Relaxed structures from a DFT study of the Al vacancy at the Al core of the 90° Shockley partial in AlAs (F-43m)

They can include metastable forms and reference structures, such as a clean host or a free molecule. Learned potentials proposed many of the starting structures, and made any amorphous part.

The defect in the dipole's cell (Al287As288, charge -2, net moment 1 μB), relaxed in r2SCAN:
575
Lattice="19.6482 -19.728 0.0167 22.0094 19.728 -0.0284 0 0 16.0645" pbc="T T T"
As 15.689 -13.558 0.013
Al 18.019 -12.738 0.01
As 10.99 -10.274 0.022
As 17.981 -10.271 0.011
Al 20.305 -9.452 0.007
As 20.337 -6.986 0.011
As 27.23 -6.992 0.003
Al 22.656 -6.157 0.005
Al 29.542 -6.211 0.017
Al 8.621 -6.136 0.014
Al 15.709 -6.147 0.005
As 36.293 -3.788 -0.006
As 8.538 -3.689 0.016
As 15.834 -3.688 -0.001
As 22.783 -3.691 0.002
As 29.61 -3.744 0.005
Al 18.191 -2.866 0.006
As 35.494 2.83 0.015
As 7.589 2.872 -0.005
As 21.173 2.88 -0.003
As 14.376 3.02 -0.009
Al 23.507 3.717 -0.009
Al 37.823 3.705 -0.01
Al 16.659 3.766 0.003
As 30.652 6.111 0.028
As 16.742 6.207 0.01
As 23.625 6.176 -0.002
Al 12.143 6.981 -0.009
Al 19.038 7.013 0.003
Al 25.959 6.991 0
Al 32.993 6.965 0.003
As 12.152 9.424 -0.008
As 19.067 9.466 0.007
As 25.998 9.455 -0.003
Al 14.453 10.222 0.025
Al 21.371 10.297 -0.002
Al 28.328 10.281 0.004
As 28.307 12.745 -0.011
As 21.345 12.757 -0.004
Al 16.727 13.493 -0.003
Al 23.658 13.59 -0.013
As 23.569 16.052 -0.022
Al 18.906 16.834 -0.019
Al 7.922 0.384 0.121
Al 30.643 3.627 0.075
As 14.435 12.669 0.062
Al 31.933 -3.016 0.198
Al 13.969 0.623 0.293
As 32.493 -0.608 0.698
Al 11.679 0.642 1.444
As 34.78 -0.61 1.767
As 12.273 -3.595 1.888
As 28.822 -0.47 1.911
Al 24.349 0.431 1.932
As 10.955 2.958 1.944
As 22.074 19.321 1.93
As 17.004 -16.845 2.015
Al 19.322 -16.023 2.008
As 19.186 -13.562 2.014
As 26.058 -13.515 1.999
Al 14.484 -12.766 2.022
Al 21.498 -12.742 2.007
As 14.476 -10.281 2.017
As 21.453 -10.278 2.013
As 28.332 -10.267 2.003
Al 30.649 -9.523 2.012
Al 9.832 -9.409 2.035
Al 16.813 -9.449 2.02
Al 23.759 -9.447 2.012
As 30.644 -7.088 2.011
As 16.85 -6.976 2.027
As 23.785 -6.987 2.012
As 9.847 -6.921 2.024
Al 19.187 -6.157 2.019
Al 26.094 -6.179 2.006
Al 12.196 -6.075 1.967
As 5.048 -3.675 2.022
As 19.316 -3.691 2.025
As 26.188 -3.715 1.996
Al 35.158 -3.041 2.018
Al 21.655 -2.856 2.006
Al 28.499 -2.931 2
Al 14.702 -2.823 2.005
As 21.991 -0.403 1.989
Al 4.664 0.421 2.04
Al 17.529 0.411 2.048
Al 39.379 0.43 1.962
As 4.227 2.867 2.005
As 17.746 2.874 2.012
As 24.679 2.881 1.989
Al 34.209 3.576 2.019
Al 20.048 3.711 2.012
Al 27.054 3.677 1.994
Al 6.483 3.764 1.972
Al 13.222 3.802 1.988
As 27.136 6.148 2.003
As 34.153 6.076 2.003
As 13.291 6.238 2.015
As 20.166 6.171 2.012
Al 8.704 7.019 1.971
Al 15.596 6.996 2.021
Al 22.478 7.004 2.009
Al 29.485 6.96 2.039
As 15.612 9.44 2.031
As 29.514 9.445 2.014
As 22.519 9.465 2.009
Al 17.907 10.266 2.018
Al 24.839 10.292 2.007
As 17.874 12.721 2.02
As 24.818 12.755 2.002
Al 20.169 13.56 2.004
Al 27.142 13.593 2.001
As 20.063 16.019 1.994
Al 22.358 16.861 1.978
Al 32.937 -6.308 2.112
Al 7.376 -2.805 2.057
As 15.265 -0.429 2.095
As 31.764 2.781 2.131
As 32.897 -3.873 2.235
As 7.014 -0.366 2.228
Al 31.067 0.405 2.408
As 11.799 -0.395 3.72
Al 11.199 -2.768 3.945
As 38.149 -0.418 3.914
Al 27.694 0.407 3.889
Al 35.756 0.407 3.925
As 20.446 -16.856 4.028
Al 22.746 -16.028 4.029
As 15.684 -13.57 4.025
As 22.627 -13.568 4.023
Al 18.013 -12.746 4.022
Al 24.924 -12.742 4.024
As 10.994 -10.288 4.035
As 17.98 -10.28 4.024
As 24.879 -10.287 4.021
Al 20.302 -9.457 4.022
Al 27.182 -9.49 4.014
Al 13.319 -9.411 4.022
As 20.336 -6.992 4.023
As 27.179 -7.049 4.015
As 13.339 -6.922 4.007
Al 29.497 -6.34 4.018
Al 22.652 -6.16 4.018
Al 15.695 -6.126 4.039
Al 8.691 -6.018 4.034
As 29.486 -3.921 3.991
As 22.771 -3.697 4.013
As 8.723 -3.506 4.037
Al 3.806 -2.876 4.019
Al 25.091 -2.874 4.001
Al 18.174 -2.849 4.035
As 3.441 -0.428 3.985
As 25.379 -0.417 3.976
Al 1.131 0.416 3.993
Al 20.894 0.425 4.039
As 28.204 2.834 4.024
As 14.312 2.863 3.98
As 21.19 2.879 4.017
As 35.464 2.854 4.009
As 7.556 3.026 4.006
Al 16.605 3.69 4.017
Al 23.523 3.711 4.005
Al 37.811 3.692 3.99
Al 9.852 3.794 3.971
As 9.85 6.241 3.972
As 16.713 6.151 4.027
As 23.64 6.175 4.011
Al 32.995 6.95 4.02
Al 12.147 7.018 4.018
Al 19.013 6.98 4.021
Al 25.974 6.998 4.011
As 19.048 9.438 4.024
As 12.148 9.455 4.02
As 26.022 9.469 4.01
Al 14.461 10.214 4.046
Al 21.351 10.274 4.017
Al 28.356 10.315 4.018
As 21.316 12.733 4.014
As 28.365 12.8 4.005
Al 16.721 13.515 4.036
Al 23.625 13.56 4.007
As 23.507 16.015 3.995
Al 18.888 16.854 3.992
As 36.281 -3.756 4.06
As 15.797 -3.658 4.057
As 18.554 -0.404 4.104
Al 14.086 0.387 4.073
Al 30.622 3.625 4.131
As 30.645 6.107 4.07
As 14.449 12.648 4.083
Al 31.704 -3.047 4.232
Al 8.055 0.63 4.274
As 31.178 -0.626 4.701
Al 10.357 0.613 5.406
As 28.883 -0.627 5.759
As 16.964 -16.855 6.034
Al 19.286 -16.031 6.037
As 19.167 -13.568 6.036
As 26.056 -13.528 6.043
Al 14.518 -12.731 6.039
Al 21.483 -12.75 6.036
As 14.492 -10.257 6.028
As 21.44 -10.286 6.033
As 28.331 -10.271 6.022
Al 23.747 -9.461 6.03
Al 30.641 -9.502 6.045
Al 9.832 -9.415 6.042
Al 16.827 -9.444 6.034
As 30.636 -7.066 6.049
As 16.864 -6.979 6.035
As 23.766 -7.003 6.029
As 9.843 -6.927 6.037
Al 19.197 -6.159 6.034
Al 26.076 -6.212 6.026
Al 12.185 -6.066 6.032
As 26.144 -3.758 6.015
As 5.015 -3.708 6.018
As 19.326 -3.698 6.035
As 12.243 -3.58 6.039
Al 28.459 -3.047 5.992
Al 21.663 -2.863 6.028
Al 7.328 -2.809 6.022
As 34.806 -0.456 5.973
As 22.002 -0.412 6.046
Al 4.48 0.4 6.032
Al 24.329 0.438 6.01
Al 39.298 0.415 5.959
As 4.216 2.866 6.018
As 10.97 2.946 5.95
As 17.722 2.866 6.034
As 24.663 2.886 6.022
Al 13.252 3.728 5.997
Al 20.038 3.695 6.024
Al 27.026 3.695 6.015
As 34.202 6.149 6.027
As 13.284 6.182 6.011
As 20.16 6.158 6.027
As 27.127 6.16 6.026
Al 8.704 7.01 5.991
Al 15.582 6.977 6.037
Al 22.474 6.989 6.02
As 22.513 9.45 6.022
As 29.51 9.453 6.032
Al 17.899 10.254 6.033
Al 24.833 10.274 6.019
As 17.868 12.706 6.038
As 24.802 12.734 6.011
Al 20.155 13.56 6.02
Al 27.124 13.569 6.008
As 20.038 16.02 6.007
Al 22.329 16.857 6.001
As 22.002 19.314 5.967
Al 32.938 -6.29 6.1
Al 35.111 -2.917 6.053
Al 14.647 -2.792 6.08
As 6.75 -0.416 6.057
Al 17.338 0.419 6.1
As 31.94 2.838 6.139
Al 6.489 3.746 6.054
Al 34.284 3.681 6.056
Al 29.475 6.975 6.06
As 15.604 9.425 6.054
As 32.896 -3.857 6.169
As 14.954 -0.344 6.237
Al 32.528 0.439 6.419
As 10.165 -0.413 7.674
Al 10.818 -2.775 7.941
Al 27.942 0.406 7.903
As 20.449 -16.857 8.041
As 22.635 -13.571 8.04
Al 18.012 -12.742 8.05
Al 24.926 -12.718 8.048
As 17.978 -10.275 8.047
As 24.889 -10.263 8.038
Al 20.301 -9.453 8.044
Al 27.196 -9.467 8.032
Al 13.323 -9.427 8.041
As 20.335 -6.988 8.045
As 27.208 -7.016 8.035
As 13.359 -6.949 8.025
Al 22.654 -6.159 8.04
Al 8.611 -6.127 8.043
Al 15.708 -6.145 8.046
As 29.558 -3.792 8.037
As 8.515 -3.681 8.039
As 22.782 -3.694 8.037
Al 3.82 -2.862 8.036
Al 18.188 -2.868 8.049
Al 25.106 -2.863 8.023
As 25.542 -0.417 7.952
As 38.263 -0.424 8.003
Al 1.123 0.412 8.031
Al 20.848 0.423 8.038
Al 35.917 0.36 8.019
As 7.606 2.848 8.021
As 35.479 2.82 8.05
As 21.167 2.875 8.04
As 28.242 2.85 7.997
As 14.371 2.998 8.037
Al 16.652 3.75 8.045
Al 23.504 3.709 8.03
Al 37.801 3.693 8.031
Al 9.84 3.762 7.951
As 9.839 6.213 7.989
As 16.737 6.195 8.046
As 23.623 6.168 8.034
Al 12.142 6.984 8.016
Al 19.032 7.003 8.037
Al 25.958 6.982 8.036
Al 32.996 6.956 8.041
As 12.15 9.426 8.023
As 25.996 9.445 8.032
As 19.058 9.456 8.041
Al 21.36 10.285 8.03
Al 28.326 10.273 8.041
As 21.322 12.742 8.026
As 28.3 12.734 8.022
Al 16.709 13.522 8.04
Al 23.631 13.568 8.02
As 23.518 16.023 8.004
Al 18.88 16.845 8.021
Al 22.759 -16.039 8.056
As 15.685 -13.566 8.05
As 10.992 -10.282 8.054
Al 29.516 -6.241 8.053
As 36.262 -3.758 8.05
As 15.831 -3.686 8.051
As 3.443 -0.421 8.071
As 18.513 -0.42 8.074
Al 7.841 0.338 8.101
Al 30.646 3.618 8.115
As 30.653 6.105 8.064
Al 14.449 10.23 8.061
As 14.425 12.677 8.1
Al 31.852 -3.006 8.206
Al 13.877 0.608 8.337
As 32.253 -0.637 8.568
Al 11.514 0.64 9.414
As 12.228 -3.549 9.921
As 26.069 -13.552 10.03
Al 21.499 -12.746 10.05
As 21.452 -10.281 10.048
As 28.337 -10.274 10.034
Al 23.758 -9.452 10.049
Al 30.651 -9.52 10.046
As 30.648 -7.085 10.045
As 23.781 -6.992 10.046
As 9.842 -6.923 10.046
Al 26.09 -6.185 10.041
Al 12.179 -6.042 10
As 5.033 -3.685 10.041
As 26.18 -3.724 10.034
Al 21.657 -2.86 10.043
Al 28.488 -2.935 10.037
Al 14.664 -2.823 10.042
Al 7.322 -2.703 10.032
As 28.797 -0.475 9.985
As 34.768 -0.516 9.97
As 21.995 -0.408 10.029
Al 4.754 0.38 10.019
Al 24.354 0.425 9.968
Al 39.371 0.421 10.023
As 4.272 2.846 10.014
As 24.681 2.876 10.025
As 10.936 2.983 9.961
Al 27.057 3.672 10.028
Al 13.196 3.813 10.008
As 27.137 6.143 10.038
As 34.154 6.064 10.042
As 13.284 6.245 10.043
As 20.155 6.16 10.048
Al 8.702 7.008 10.003
Al 22.468 6.996 10.042
As 22.512 9.457 10.04
Al 17.902 10.268 10.048
Al 24.831 10.286 10.037
As 17.87 12.721 10.048
As 24.809 12.746 10.029
Al 20.162 13.561 10.037
Al 27.131 13.592 10.029
As 20.055 16.017 10.024
Al 22.349 16.857 10.018
As 22.054 19.313 10.03
As 16.995 -16.851 10.056
Al 19.311 -16.028 10.055
As 19.185 -13.565 10.052
Al 14.482 -12.77 10.059
As 14.475 -10.284 10.052
Al 16.812 -9.451 10.056
Al 9.831 -9.409 10.062
As 16.851 -6.98 10.063
Al 32.932 -6.263 10.143
Al 19.188 -6.161 10.055
As 19.317 -3.697 10.063
Al 35.152 -2.918 10.073
Al 17.429 0.404 10.112
As 17.718 2.862 10.062
Al 34.219 3.556 10.066
Al 6.563 3.708 10.084
Al 20.029 3.699 10.052
Al 15.589 6.997 10.051
Al 29.488 6.953 10.076
As 15.608 9.441 10.064
As 29.514 9.439 10.05
As 32.898 -3.828 10.241
As 15.121 -0.413 10.191
As 31.774 2.758 10.164
As 7.088 -0.301 10.274
Al 31.072 0.375 10.406
As 11.404 -0.303 11.794
Al 27.677 0.413 11.938
Al 35.895 0.402 11.937
Al 22.797 -16.044 12.034
Al 24.948 -12.748 12.047
Al 27.188 -9.49 12.043
Al 13.313 -9.403 12.05
As 27.185 -7.048 12.048
As 13.33 -6.911 12.032
Al 29.502 -6.332 12.049
Al 8.679 -6.022 12.049
As 29.497 -3.914 12.026
As 22.775 -3.701 12.049
As 8.677 -3.537 12.013
Al 25.093 -2.878 12.039
Al 3.845 -2.846 12.046
Al 11.092 -2.749 11.969
As 3.573 -0.395 12.039
As 25.372 -0.421 12.018
As 38.254 -0.416 12.025
Al 1.23 0.425 12.042
As 7.601 2.737 12.023
As 14.247 2.865 12.017
As 21.184 2.875 12.049
Al 23.519 3.709 12.035
Al 37.819 3.7 12.032
Al 9.741 3.77 11.973
As 9.848 6.224 12.003
As 23.637 6.174 12.043
Al 32.995 6.95 12.05
Al 25.97 6.999 12.042
As 26.017 9.47 12.042
Al 21.351 10.278 12.048
Al 28.35 10.316 12.049
As 21.327 12.738 12.043
As 28.359 12.796 12.031
Al 23.638 13.575 12.036
As 23.539 16.033 12.026
Al 18.909 16.856 12.035
As 20.482 -16.853 12.056
As 15.693 -13.564 12.06
As 22.649 -13.577 12.051
Al 18.02 -12.742 12.057
As 10.991 -10.286 12.066
As 17.984 -10.277 12.058
As 24.888 -10.29 12.052
Al 20.306 -9.457 12.055
As 20.339 -6.994 12.057
Al 22.654 -6.162 12.052
Al 15.689 -6.125 12.069
As 36.299 -3.755 12.072
As 15.783 -3.659 12.084
Al 18.163 -2.856 12.067
As 18.528 -0.411 12.126
Al 13.827 0.416 12.13
Al 20.876 0.422 12.064
As 28.207 2.836 12.06
As 35.491 2.849 12.059
Al 16.561 3.679 12.058
As 16.694 6.141 12.06
As 30.65 6.094 12.105
Al 12.136 7.01 12.05
Al 19 6.974 12.053
As 19.047 9.433 12.052
As 12.149 9.452 12.054
Al 14.457 10.223 12.076
As 14.449 12.661 12.107
Al 16.726 13.522 12.063
Al 30.633 3.605 12.159
Al 31.718 -3.036 12.252
As 31.209 -0.617 12.772
Al 9.992 0.577 13.654
As 28.896 -0.614 13.795
As 7.296 -0.27 13.941
As 5.097 -3.636 14.044
As 12.216 -3.565 14.047
Al 28.476 -3.031 14.022
Al 7.438 -2.736 14.04
As 34.871 -0.465 13.963
Al 24.319 0.443 14.037
Al 39.409 0.432 14.012
Al 4.856 0.473 13.952
As 4.297 2.893 14.03
As 10.84 2.902 13.985
Al 6.593 3.739 13.96
Al 13.167 3.677 14.038
Al 27.024 3.704 14.042
As 13.248 6.144 14.048
Al 8.715 7.02 14.014
Al 22.475 6.999 14.05
Al 24.845 10.3 14.049
As 24.834 12.77 14.042
Al 27.162 13.621 14.034
As 20.073 16.018 14.041
Al 22.369 16.862 14.035
As 22.104 19.322 14.018
As 16.997 -16.846 14.07
Al 19.32 -16.026 14.061
As 19.184 -13.563 14.066
As 26.08 -13.529 14.068
Al 21.501 -12.75 14.057
Al 14.52 -12.726 14.065
As 14.492 -10.254 14.054
As 21.45 -10.285 14.064
As 28.342 -10.261 14.055
Al 23.756 -9.456 14.056
Al 30.65 -9.493 14.077
Al 9.83 -9.41 14.072
Al 16.827 -9.443 14.064
As 30.648 -7.054 14.08
As 16.864 -6.98 14.062
As 23.774 -6.999 14.061
As 9.837 -6.923 14.062
Al 32.95 -6.281 14.129
Al 19.197 -6.161 14.063
Al 26.085 -6.207 14.057
Al 12.176 -6.056 14.055
As 26.161 -3.753 14.052
As 19.325 -3.702 14.061
Al 21.661 -2.864 14.058
Al 35.149 -2.929 14.064
Al 14.625 -2.794 14.105
As 22.001 -0.414 14.063
Al 17.303 0.42 14.105
As 17.711 2.865 14.058
As 24.663 2.89 14.05
Al 20.031 3.698 14.051
Al 34.302 3.689 14.079
As 20.159 6.163 14.057
As 27.126 6.167 14.056
As 34.203 6.156 14.06
Al 15.555 6.956 14.068
Al 29.475 6.976 14.086
As 15.595 9.411 14.081
As 22.523 9.465 14.053
As 29.509 9.455 14.061
Al 17.897 10.241 14.061
As 17.881 12.694 14.059
Al 20.17 13.558 14.052
As 32.922 -3.842 14.195
As 14.896 -0.339 14.218
As 31.96 2.826 14.186
Al 32.635 0.443 14.462
As 10.223 -0.444 15.905
Al 27.923 0.419 15.917
Al 35.988 0.392 15.94
As 13.36 -6.954 16.042
Al 10.852 -2.822 16.01
As 3.663 -0.37 15.998
As 25.533 -0.411 15.979
As 38.302 -0.43 16.017
Al 1.269 0.426 16.033
Al 20.86 0.428 16.047
As 28.238 2.86 16.025
Al 9.828 3.776 16.02
As 9.837 6.222 16.03
As 20.485 -16.854 16.065
Al 22.789 -16.032 16.051
As 22.651 -13.565 16.066
Al 24.938 -12.703 16.055
As 24.9 -10.248 16.067
Al 13.324 -9.429 16.066
Al 27.209 -9.449 16.06
Al 25.107 -2.86 16.05
Al 3.883 -2.832 16.053
As 18.535 -0.419 16.056
